{"formula": "SrHOBr", "sg": "C2/m, No. 12", "case": "(010)-oriented surface, 8.5 Å thick", "xc": "r2SCAN+D3(BJ)", "surface energy σ [J m-2]": 0.53}
{"formula": "ScAuSi", "sg": "P-6m2, No. 187", "case": "(11-20)-oriented surface, 8.4 Å thick", "xc": "r2SCAN+rVV10", "remark": "doubtful: it includes the strain energy of another functional's geometry", "surface energy σ [J m-2]": 1.84}
{"formula": "La5AgIn4", "sg": "P4/mmm", "case": "(110) surface, 5.2 Å film", "xc": "r2SCAN+SOC", "remark": "doubtful: it includes the strain energy of another functional's geometry", "surface energy σ [J m-2]": 0.75}
{"formula": "Ti2Ta2Zn", "sg": "Fmmm, No. 69", "case": "(100)-oriented surface, 5.2 Å thick", "xc": "MACE-MPA-0 (machine-learned potential)", "surface energy σ [J m-2]": 1.94}
{"formula": "Co2Hf3Ge4", "sg": "C2/m, No. 12", "case": "(010)-oriented surface, 4.0 Å thick", "xc": "DFT (PBEsol)", "surface energy σ [J m-2]": 1.69}
{"formula": "B4CO4", "sg": "I-4, No. 82", "case": "(110)-oriented surface, 12.1 Å thick", "xc": "DFT-LDA", "remark": "doubtful: it includes the strain energy of another functional's geometry", "surface energy σ [J m-2]": 1.56}
{"formula": "In2GaAlSe6", "sg": "C2/c, No. 15", "case": "(110)-oriented surface, 8.7 Å thick", "xc": "SevenNet-0+D3(BJ) (machine-learned potential)", "surface energy σ [J m-2]": 0.59}
{"formula": "Nb4CrN5", "sg": "I4/m, No. 87", "case": "(001)-oriented surface, 8.6 Å thick", "xc": "optPBE-vdW", "remark": "doubtful: it includes the strain energy of another functional's geometry", "surface energy σ [J m-2]": 1.39}
{"formula": "Zr2Ag3", "sg": "P4/nmm", "case": "(100) surface, 3.5 Å film", "xc": "PET-OMat-S (machine-learned potential)", "surface energy σ [J m-2]": 1.48}
{"formula": "Hf2ZnIn", "sg": "P4/mmm", "case": "(110) surface, 8.5 Å film", "xc": "HISS", "remark": "doubtful: it includes the strain energy of another functional's geometry", "surface energy σ [J m-2]": 1.64}
{"formula": "V8Au", "sg": "I4/mmm, No. 139", "case": "(110)-oriented surface, 6.3 Å thick", "xc": "rev-vdW-DF2", "remark": "doubtful: it includes the strain energy of another functional's geometry", "surface energy σ [J m-2]": 3.26}
{"formula": "Ga2SiS", "sg": "I-42d, No. 122", "case": "(110)-oriented surface, 9.8 Å thick", "xc": "r2SCAN meta-GGA", "surface energy σ [J m-2]": 0.77}
{"formula": "LaPTe", "sg": "Pnma", "case": "(010) surface, 6.0 Å film", "xc": "HSEsol", "remark": "doubtful: it includes the strain energy of another functional's geometry", "surface energy σ [J m-2]": 1.06}
{"formula": "TaNb6Ru7", "sg": "C2/m", "case": "(110) surface, 8.5 Å film", "xc": "r2SCAN meta-GGA", "surface energy σ [J m-2]": 2.76}
{"formula": "PdCo2Ge2", "sg": "P4/mbm, No. 127", "case": "(100)-oriented surface, 6.8 Å thick", "xc": "DFT (PBEsol)", "surface energy σ [J m-2]": 2.03}
{"formula": "CrB-type VB", "case": "(100)-oriented surface, 7.5 Å thick", "xc": "HSE06 hybrid DFT", "remark": "doubtful: it includes the strain energy of another functional's geometry", "surface energy σ [J m-2]": 4.88}